Within optB88-vdW//r²SCAN+rVV10, tetrakis(dimethylamido)hafnium adsorbed on a full inhibitor layer of butyltrihydroxysilane (bound by Si(nBu)(OH)3 → SiC4H11O3* + ½ H2; 5.1 per nm²), less one molecule per cell, on bare Ru(0001) (1.57 nm² cell) (remark: not checked against measurements; the reference layer relaxed to a lower form) is found to have a molecular adsorption energy (negative if bound) of -0.84 eV.

The reaction RuCp2 → Ru(C5H5)* + C5H5* (opening one of the surface's Si-O bonds; RuCp2 = bis(cyclopentadienyl)ruthenium) on low-cristobalite SiO2(101) carrying 4.9 surface-bound Cl per nm² (1.63 nm² cell, gas at 10 Pa) was studied in transition-state theory on ωB97M-V//r²SCAN+rVV10 (remark: r2SCAN+rVV10 missed its lab check on sticking probabilities; other bonds change too; with estimated vibrations), where its log10[k(250 °C)/s⁻¹] for the adsorbed precursor state reacting equals -44.3.

Within transition-state theory on r²SCAN+rVV10, the reaction Hf(MeCp)2Me2 → C14H19Hf* + H* (by C-H scission; Hf(MeCp)2Me2 = dimethylbis(methylcyclopentadienyl)hafnium) at a full inhibitor layer of acetylacetone (enol) (bound by Hacac → C5H7O2* + ½ H2; 2.7 per nm²) on clean W(110) surface (1.48 nm² cell, gas at 10 Pa) (remark: not checked against measurements; a product has no bond to the surface, and might desorb; assumes that the H is carried off; with estimated vibrations) is found to have a log10 of the site-normalised net rate (s⁻¹) at 150 °C, parallel reactions not considered of -16.9, a log10 of the site-normalised net rate (s⁻¹) at 250 °C, parallel reactions not considered of -14.3 and a log10 of the site-normalised net rate (s⁻¹) at 350 °C, parallel reactions not considered of -12.5.

The reaction MoO2Cl2 → MoO2Cl* + Cl* at a full inhibitor layer of (dimethylamino)trimethylsilane (bound by SiMe3(NMe2) + H* → SiC3H9* + C2H7N; 3.1 per nm²) on hydroxylated monoclinic HfO2(-111) surface with 2.3 terminal and 2.3 bridging OH groups per nm² (1.31 nm² cell) was studied in rev-vdW-DF2//r²SCAN+rVV10 (remark: not checked against measurements; the top may be a constrained point on the way into the layer; the top of the way in, as none of the reaction's own was located), where its saddle-point energy relative to the isolated reactants equals 0.59 eV.